{"formula": "amorphous SiO2 film surface with an areal OH density of 4.1/nm²", "case": "bis(ethylcyclopentadienyl)ruthenium adsorbed on a full inhibitor layer of 1,2,4-triazole (bound by triazole + OH* → C2H2N3* + H2O; 3.4 per nm²), lateral cell area: 1.45 nm²", "xc": "optB88-vdW//r²SCAN+rVV10", "remark": "not checked against measurements; one patch of a glass that a learned potential made; the slab has a lower form", "molecular adsorption energy (negative if bound) [eV]": -1.02}